DFT-HSE06 predicts that interstitial H in amorphous In-Ga oxide (In:Ga = 2:1) (180-atom sample no. 2, Fermi level at the conduction band minimum, against ½H2) (remark: a learned potential made the glass; not checked against measurements) has a formation energy at the most stable site in charge state +1 of -1.08 eV and a formation energy E_f at the most favorable site for charge -1, with the -1 state restricted to the hydride of 1.12 eV. DD-PBE0 gives H at an interstitial site in low-density amorphous InGaZnO4, ρ = 5.53 g cm⁻³ (Δμ = 0 relative to ½H2, E_F = CBM, sample 3 with 168 atoms) (remark: a learned potential made the glass; not checked against measurements) a formation energy at the most stable site in charge state +1 of -0.45 eV and a formation energy E_f at the most favorable site for charge -1, with the -1 state restricted to the hydride of 0.09 eV. HSE06 (relaxed in HSE06) gives H interstitial in amorphous In-Ga-O (In:Ga = 1:5) (Δμ = 0 relative to ½H2, E_F = CBM, sample 4 with 180 atoms) (remark: a learned potential made the glass; not checked against measurements; includes a lasting rearrangement of the glass) a minimum formation energy across sites in the -1 charge state (O–H configuration with two electrons trapped nearby) of -0.22 eV. DD-PBE0 predicts that oxygen vacancy (V_O) in amorphous indium gallium zinc oxide with In:Ga:Zn = 4:1:1 (Δμ = 0 relative to ½O2, E_F = CBM, sample 6 with 174 atoms) (remark: a learned potential made the glass; not checked against measurements) has a formation energy at the most stable site in charge state +2 of 2.26 eV and a formation energy at the most stable site in charge state 0 of 2.19 eV. HSE06 (relaxed in HSE06) gives a-In-Ga-Zn-O (In:Ga:Zn = 2:3:1) containing an H_i defect (Δμ = 0 relative to ½H2, E_F = CBM, sample 8 with 174 atoms) (remark: a learned potential made the glass; not checked against measurements) a formation energy at the most stable site in charge state +1 of -0.95 eV, a formation energy E_f at the most favorable site for charge -1, with the -1 state restricted to the hydride of 0.52 eV and a minimum formation energy across sites in the -1 charge state (O–H configuration with two electrons trapped nearby) of -0.11 eV. DFT-HSE06 predicts that vacant O site in amorphous In–Ga oxide (In:Ga = 3:1) (Δμ = 0 relative to ½O2, E_F = CBM, sample 5 with 180 atoms) (remark: a learned potential made the glass; not checked against measurements) has a formation energy at the most stable site in charge state 0 of 2.26 eV. DFT-HSE06 gives a-In-Ga-Zn-O (In:Ga:Zn = 2:1:2) containing an H_i defect (Δμ = 0 relative to ½H2, E_F = CBM, sample 3 with 161 atoms) (remark: a learned potential made the glass; not checked against measurements) a formation energy at the most stable site in charge state +1 of -1.14 eV, a formation energy E_f at the most favorable site for charge -1, with the -1 state restricted to the hydride of 1.02 eV and a minimum formation energy across sites in the -1 charge state (O–H configuration with two electrons trapped nearby) of 0.40 eV. DFT-r2SCAN gives interstitial H in amorphous Ga-Zn oxide (Ga:Zn = 2:1) (168-atom sample no. 2, Fermi level at the conduction band minimum, against ½H2) (remark: a learned potential made the glass; not checked against measurements) a formation energy at the most stable site in charge state +1 of -0.75 eV and a formation energy E_f at the most favorable site for charge -1, with the -1 state restricted to the hydride of 0.37 eV. HISS predicts that oxygen vacancy (V_O) in amorphous indium gallium zinc oxide with In:Ga:Zn = 1:2:1 (Δμ = 0 relative to ½O2, E_F = CBM, sample 4 with 171 atoms) (remark: a learned potential made the glass; not checked against measurements) has a formation energy at the most stable site in charge state +2 of 3.08 eV and a formation energy at the most stable site in charge state 0 of 3.33 eV. DFT-HSE06 predicts that oxygen vacancy (V_O) in amorphous indium gallium zinc oxide with In:Ga:Zn = 2:1:3 (Δμ = 0 relative to ½O2, E_F = CBM, sample 4 with 162 atoms) (remark: a learned potential made the glass; not checked against measurements) has a formation energy at the most stable site in charge state 0 of 2.45 eV. HISS gives a-In2O3 with interstitial H (Δμ = 0 relative to ½H2, E_F = CBM, sample 1 with 180 atoms) (remark: a learned potential made the glass; not checked against measurements) a formation energy at the most stable site in charge state +1 of -1.12 eV and a formation energy E_f at the most favorable site for charge -1, with the -1 state restricted to the hydride of 0.94 eV. HISS predicts that vacant O site in amorphous In–Ga oxide (In:Ga = 1:2) (Δμ = 0 relative to ½O2, E_F = CBM, sample 7 with 180 atoms) (remark: a learned potential made the glass; not checked against measurements) has a formation energy at the most stable site in charge state +2 of 2.52 eV and a formation energy at the most stable site in charge state 0 of 2.80 eV. HISS gives oxygen vacancy (V_O) in amorphous indium gallium zinc oxide with In:Ga:Zn = 3:1:2 (Δμ = 0 relative to ½O2, E_F = CBM, sample 4 with 168 atoms) (remark: a learned potential made the glass; not checked against measurements; corrected for the glass's own relaxation) a formation energy at the most stable site in charge state +2 of 2.03 eV and a formation energy at the most stable site in charge state 0 of 2.04 eV. DFT-r2SCAN gives oxygen vacancy (V_O) in amorphous indium gallium zinc oxide with In:Ga:Zn = 4:2:3 (Δμ = 0 relative to ½O2, E_F = CBM, sample 2 with 168 atoms) (remark: a learned potential made the glass; not checked against measurements) a formation energy at the most stable site in charge state +2 of 1.73 eV and a formation energy at the most stable site in charge state 0 of 2.27 eV. DD-PBE0 predicts that a-In-Ga-Zn-O (In:Ga:Zn = 1:4:1) containing an H_i defect (Δμ = 0 relative to ½H2, E_F = CBM, sample 1 with 174 atoms) (remark: a learned potential made the glass; not checked against measurements) has a formation energy at the most stable site in charge state +1 of -0.18 eV and a formation energy E_f at the most favorable site for charge -1, with the -1 state restricted to the hydride of -0.57 eV. DD-PBE0 gives interstitial H in amorphous In-Zn oxide (In:Zn = 2:1) (mean over samples, Fermi level at the conduction band minimum, against ½H2) (remark: a learned potential made the glass; not checked against measurements) a formation energy at the most stable site in charge state +1 of -1.30 eV and a formation energy E_f at the most favorable site for charge -1, with the -1 state restricted to the hydride of 0.64 eV. HSE06 (relaxed in HSE06) gives a-Ga2O3 with interstitial H (Δμ = 0 relative to ½H2, E_F = CBM, sample 6 with 180 atoms) (remark: a learned potential made the glass; not checked against measurements; includes a lasting rearrangement of the glass) a minimum formation energy across sites in the -1 charge state (O–H configuration with two electrons trapped nearby) of -0.15 eV. DFT-r2SCAN gives interstitial H in amorphous In-Ga-Zn oxide (In:Ga:Zn = 1:1:2) (162-atom sample no. 5, Fermi level at the conduction band minimum, against ½H2) (remark: a learned potential made the glass; not checked against measurements; the trap may ionise in a larger cell; includes a lasting rearrangement of the glass) a minimum formation energy across sites in the -1 charge state (O–H configuration with two electrons trapped nearby) of 0.59 eV. HISS predicts that oxygen vacancy (V_O) in amorphous indium gallium zinc oxide with In:Ga:Zn = 5:1:3 (Δμ = 0 relative to ½O2, E_F = CBM, sample 5 with 168 atoms) (remark: a learned potential made the glass; not checked against measurements) has a formation energy at the most stable site in charge state +2 of 2.50 eV. DD-PBE0 gives H interstitial in amorphous Ga-Zn-O (Ga:Zn = 5:1) (Δμ = 0 relative to ½H2, E_F = CBM, sample 4 with 174 atoms) (remark: a learned potential made the glass; not checked against measurements; includes a lasting rearrangement of the glass) a minimum formation energy across sites in the -1 charge state (O–H configuration with two electrons trapped nearby) of -0.24 eV. HSE06 (relaxed in HSE06) predicts that interstitial H in amorphous In-Ga-Zn oxide (In:Ga:Zn = 2:2:1) (168-atom sample no. 6, Fermi level at the conduction band minimum, against ½H2) (remark: a learned potential made the glass; not checked against measurements) has a formation energy at the most stable site in charge state +1 of -1.07 eV and a formation energy E_f at the most favorable site for charge -1, with the -1 state restricted to the hydride of 0.45 eV. HISS gives oxygen vacancy (V_O) in amorphous indium gallium zinc oxide with In:Ga:Zn = 5:1:6 (Δμ = 0 relative to ½O2, E_F = CBM, sample 1 with 162 atoms) (remark: a learned potential made the glass; not checked against measurements) a formation energy at the most stable site in charge state +2 of 2.25 eV and a formation energy at the most stable site in charge state 0 of 2.88 eV. HISS predicts that vacant O site in amorphous In–Zn oxide (In:Zn = 1:3) (Δμ = 0 relative to ½O2, E_F = CBM, sample 5 with 153 atoms) (remark: a learned potential made the glass; not checked against measurements) has a formation energy at the most stable site in charge state +2 of 3.16 eV and a formation energy at the most stable site in charge state 0 of 2.47 eV. DFT-r2SCAN gives interstitial H in amorphous In-Zn oxide (In:Zn = 5:1) (174-atom sample no. 6, Fermi level at the conduction band minimum, against ½H2) (remark: a learned potential made the glass; not checked against measurements) a formation energy at the most stable site in charge state +1 of -1.76 eV and a formation energy E_f at the most favorable site for charge -1, with the -1 state restricted to the hydride of 1.12 eV.